{"compound": "rhombohedral CuSbS3", "space_group": "R-3", "system": "V(S)", "method": "r2SCAN+rVV10 with HSE06 band edges", "(2+/+) level relative to the valence band maximum [eV]": 0.45, "(2+/+) level's depth below the conduction band minimum [eV]": 0.42, "(+/0) level relative to the valence band maximum [eV]": 0.54, "(+/0) level's depth below the conduction band minimum [eV]": 0.33}
{"compound": "triclinic ZrMg4N4", "space_group": "P-1", "system": "C(N), Wyckoff position 2i (0.5, 0.8, 0.9)", "method": "r2SCAN with HSE06 band edges", "(0/-) level relative to the valence band maximum [eV]": 1.33, "(0/-) level's depth below the conduction band minimum [eV]": 1.08}
{"compound": "monoclinic HZO", "space_group": "Pc", "system": "Ga(Hf)-Y(Zr) associate, ordered alloy phase", "method": "HSE06 hybrid DFT", "remark": "the host may rearrange around Ga_Hf–Y_Zr(+1)", "(+/0) level relative to the valence band maximum [eV]": 0.50, "(+/0) level's depth below the conduction band minimum [eV]": 5.08}
{"compound": "orthorhombic indium vanadate", "system": "In(V)", "method": "HSE06 hybrid DFT", "(3+/2+) level relative to the valence band maximum [eV]": 0.52, "(3+/2+) level's depth below the conduction band minimum [eV]": 4.19, "(2+/+) level relative to the valence band maximum [eV]": 1.81, "(2+/+) level's depth below the conduction band minimum [eV]": 2.90}
{"compound": "LaCuTeS", "space_group": "P21/c", "system": "Mg on La's site", "method": "HSE06 hybrid DFT", "(0/-) level relative to the valence band maximum [eV]": 0.01, "(0/-) level's depth below the conduction band minimum [eV]": 1.05}
{"compound": "YOF", "space_group": "P21/c", "system": "interstitial F", "method": "r2SCAN with HSE06 band edges", "remark": "further charges may be stable", "(0/-) level relative to the valence band maximum [eV]": 1.35, "(0/-) level's depth below the conduction band minimum [eV]": 5.31}
{"compound": "cubic magnesium peroxide", "system": "Cl(O)", "method": "HSE06 hybrid DFT", "(+/0) level relative to the valence band maximum [eV]": 2.21, "(+/0) level's depth below the conduction band minimum [eV]": 4.14, "(0/-) level relative to the valence band maximum [eV]": 3.35, "(0/-) level's depth below the conduction band minimum [eV]": 3.01}
{"compound": "SrCaSe2", "space_group": "P4/nmm", "system": "Se vacancy, site 2c at 0.25 0.25 0.38", "method": "r2SCAN+rVV10 with HSE06 band edges", "remark": "further charges may be stable", "(2+/+) level relative to the valence band maximum [eV]": 1.45, "(2+/+) level's depth below the conduction band minimum [eV]": 1.55, "(+/0) level relative to the valence band maximum [eV]": 2.49, "(+/0) level's depth below the conduction band minimum [eV]": 0.50}
{"compound": "molybdenum(VI) oxide-II", "system": "Ni(Mo)", "method": "HSE06 hybrid DFT", "(+/0) level relative to the valence band maximum [eV]": 0.86, "(+/0) level's depth below the conduction band minimum [eV]": 2.69, "(0/-) level relative to the valence band maximum [eV]": 1.74, "(0/-) level's depth below the conduction band minimum [eV]": 1.80, "(-/3-) level relative to the valence band maximum [eV]": 3.36, "(-/3-) level's depth below the conduction band minimum [eV]": 0.18}
{"compound": "cubic AlGa7P8", "space_group": "F-43m", "system": "Mg(Al)", "method": "HSE06 hybrid DFT", "(0/-) level relative to the valence band maximum [eV]": 0.07, "(0/-) level's depth below the conduction band minimum [eV]": 2.20}
{"compound": "tetragonal ZnMgTe2", "space_group": "P-4m2", "system": "Tb(Zn)", "method": "r2SCAN+rVV10 with HSE06 band edges", "remark": "further charges may be stable; 4f levels left out", "(+/0) level relative to the valence band maximum [eV]": 2.32, "(+/0) level's depth below the conduction band minimum [eV]": 0.23}
{"compound": "bixbyite indium(III) oxide", "system": "Mg(In)-F(i) associate", "method": "HSE06 hybrid DFT", "remark": "Mg_In–F_i(0) can rearrange into a lower defect; Mg_In–F_i can rearrange into a lower defect", "(0/-) level relative to the valence band maximum [eV]": 0.70, "(0/-) level's depth below the conduction band minimum [eV]": 1.90}
{"compound": "orthorhombic calcium fluoride", "space_group": "Pnma", "system": "S(F), 4c site (0.48, 0.25, 0.84)", "method": "r2SCAN with HSE06 band edges", "remark": "further charges may be stable", "(3+/2+) level relative to the valence band maximum [eV]": 2.40, "(3+/2+) level's depth below the conduction band minimum [eV]": 7.61, "(2+/+) level relative to the valence band maximum [eV]": 2.61, "(2+/+) level's depth below the conduction band minimum [eV]": 7.41, "(+/0) level relative to the valence band maximum [eV]": 3.39, "(+/0) level's depth below the conduction band minimum [eV]": 6.63}
{"compound": "orthorhombic indium titanate", "space_group": "Pnma", "system": "In(Ti)", "method": "r2SCAN with HSE06 band edges", "(0/-) level relative to the valence band maximum [eV]": 1.06, "(0/-) level's depth below the conduction band minimum [eV]": 2.63}
{"compound": "γ-indium monoselenide", "system": "V(In), site at 0 0 0, multiplicity 3, Wyckoff letter a", "method": "HSE06 hybrid DFT", "remark": "further charges may be stable", "(0/-) level relative to the valence band maximum [eV]": 0.04, "(0/-) level's depth below the conduction band minimum [eV]": 1.11}
{"compound": "CaAlTaO5", "space_group": "C2/c", "system": "O vacancy, site 8f at 0.19 0.44 0.91", "method": "DD-RSH-CAM", "remark": "further charges may be stable", "(2+/0) level relative to the valence band maximum [eV]": 5.33, "(2+/0) level's depth below the conduction band minimum [eV]": 1.94, "(0/-) level relative to the valence band maximum [eV]": 6.20, "(0/-) level's depth below the conduction band minimum [eV]": 1.07}